DFT results

CaF₂ (Pmc2₁), under +1.12% shear between [100] and [010] | PET-OMAD-S (machine-learned potential) | E_strain: 0.116 meV per atom | shear stress: 0.230 GPa
TaNO (C2/m), -0.8% biaxial strain in the (001) plane | r²SCAN | E_strain: 2.912 meV per atom | mean biaxial stress (tension positive): -4.046 GPa
chalcopyrite AlCuS₂ (I4̄2d), uniaxial strain ε = -1% along [100] | SevenNet-l3i5 (machine-learned potential) | E_strain: 0.312 meV per atom | axial stress under uniaxial loading (tensile positive): -0.529 GPa
Ag2Cu2Al (Immm), +1.2% biaxial strain in the (100) plane | EAM (force field) | E_strain: 2.436 meV per atom | mean biaxial stress (tension positive): 2.124 GPa
NiPt₇Ge₄Si₄ (Pm), +0.5% equibiaxial strain in (001) | SevenNet-l3i5 (machine-learned potential) | E_strain: 0.286 meV per atom | mean biaxial stress (tension positive): 0.584 GPa
Nb₄As₃P (C2), +0.8% equibiaxial strain in (010) | PET-MAD-S 1.6+D3(BJ) (machine-learned potential) | E_strain: 1.928 meV per atom | mean biaxial stress (tension positive): 2.336 GPa
Sn₂Al₂FeMn (P4̄m2), -2.4% equibiaxial strain in (001) | MACE-MPA-0 (machine-learned potential) | E_strain: 7.926 meV per atom | mean biaxial stress (tension positive): -3.151 GPa
Mn₃O₄ (Fdd2), -2.4% strain along [001], no Poisson relaxation | GGA-PBEsol | E_strain: 3.734 meV per atom | axial stress under uniaxial loading (tensile positive): -4.458 GPa
GeBiSbTe₄ (C2/m), -1% equibiaxial strain in (001) | GGA-PBE | E_strain: 1.611 meV per atom | mean biaxial stress (tension positive): -0.732 GPa
Si8C7Ge (Pm), +1.2% uniaxial strain along [001] | PET-OMAD-S (machine-learned potential) | E_strain: 2.029 meV per atom | axial stress under uniaxial loading (tensile positive): 4.623 GPa
fergusonite NbYO₄ (C2/c), uniaxial strain ε = +0.75% along [001] | SevenNet-0 (machine-learned potential) | E_strain: 0.367 meV per atom | axial stress under uniaxial loading (tensile positive): 1.211 GPa
GaSc₆N₇ (Immm), +0.5% equibiaxial strain in (100) | PET-MAD-S 1.6 (machine-learned potential) | E_strain: 0.805 meV per atom | mean biaxial stress (tension positive): 2.317 GPa
Ge3Si (P-6m2), -3% uniaxial strain along [0001] | r²SCAN | E_strain: 11.91 meV per atom | axial stress under uniaxial loading (tensile positive): -5.578 GPa
CsAuTe (Pmma), -2.4% biaxial strain in the (001) plane | GGA-PBEsol | E_strain: 3.512 meV per atom | mean biaxial stress (tension positive): -0.639 GPa
In4Ga2Sb3As3 (P-4m2), +3% uniaxial strain along [110], other dimensions held | PET-OMAD-S (machine-learned potential) | E_strain: 5.508 meV per atom | axial stress under uniaxial loading (tensile positive): 1.986 GPa
Cr₂IBr₅, 2D sheet, ε_biax = +2% in plane | PET-OMat-S (machine-learned potential) | E_strain: 4.238 meV per atom | average in-plane stress (tensile positive): 0.706 N/m
Al₂CS (P3m1), biaxially strained by -2.4% in the (112̄0) plane, cell otherwise fixed | MACE-MPA-0 (machine-learned potential) | E_strain: 14.15 meV per atom | mean biaxial stress (tension positive): -6.310 GPa
ZrGeTe (P4/nmm), uniaxial strain ε = -1.2% along [001] | r2SCAN+rVV10 | E_strain: 0.907 meV per atom | axial stress under uniaxial loading (tensile positive): -1.229 GPa
GeSe, 2D sheet, uniaxially strained by +2.4% along a shortest lattice vector | GGA-PBEsol | E_strain: 2.813 meV per atom | uniaxial stress as force per unit width (positive for tension): 0.998 N/m
TiSiN₂O (P2₁), +3% equibiaxial strain in (001) | PET-OMat-S (machine-learned potential) | E_strain: 12.46 meV per atom | mean biaxial stress (tension positive): 4.763 GPa
W3MoS2Se6 (Pm), +3% uniaxial strain along [010] | MACE-MPA-0+D3(BJ) (machine-learned potential) | E_strain: 10.45 meV per atom | axial stress under uniaxial loading (tensile positive): 5.370 GPa
PdSr₂O₃ (Immm), +2.4% equibiaxial strain in (001) | r²SCAN | E_strain: 11.66 meV per atom | mean biaxial stress (tension positive): 5.059 GPa
fergusonite TaLuO₄ (C2/c), -0.5% equibiaxial strain in (010) | CHGNet 0.3.0 (machine-learned potential) | E_strain: 0.594 meV per atom | mean biaxial stress (tension positive): -1.615 GPa
NbTaN (P4/nmm), uniaxial strain ε = +0.8% along [110] | SevenNet-0 (machine-learned potential) | E_strain: 0.483 meV per atom | axial stress under uniaxial loading (tensile positive): 1.496 GPa
wurtzite GaN (P6₃mc), uniaxial strain ε = -2.4% along [11̄00] | PET-OMAD-S (machine-learned potential) | E_strain: 5.737 meV per atom | axial stress under uniaxial loading (tensile positive): -6.543 GPa
hexagonal-diamond Ge, -0.8% equibiaxial strain in (101̄0) | GFN1-xTB (tight binding) | E_strain: 1.225 meV per atom | mean biaxial stress (tension positive): -1.049 GPa
Nb₃TaO₈ (Cmmm), under +3.6% shear between [010] and [100] | GGA-PBEsol | E_strain: 2.026 meV per atom | shear stress: 1.562 GPa
Ni₂Co₂GeSi₃ (Pm), -1% equibiaxial strain in (001) | GFN1-xTB (tight binding) | E_strain: 1.344 meV per atom | mean biaxial stress (tension positive): -1.842 GPa
Al₄TeSeS₂ (P3m1), +1.5% strain along [11̄00], no Poisson relaxation | PBE+D3(BJ) | E_strain: 1.419 meV per atom | axial stress under uniaxial loading (tensile positive): 1.387 GPa
sillimanite (Al₂SiO₅), biaxially strained by +3% in the (100) plane, cell otherwise fixed | SevenNet-0 (machine-learned potential) | E_strain: 22.76 meV per atom | mean biaxial stress (tension positive): 10.78 GPa
BiLiO₃ (R3̄c), biaxially strained by -3% in the (0001) plane, cell otherwise fixed | SevenNet-l3i5 (machine-learned potential) | E_strain: 18.26 meV per atom | mean biaxial stress (tension positive): -8.350 GPa
AlGa2N3 (Cmc21), +3.6% uniaxial strain along [010] | WC | E_strain: 12.82 meV per atom | axial stress under uniaxial loading (tensile positive): 10.20 GPa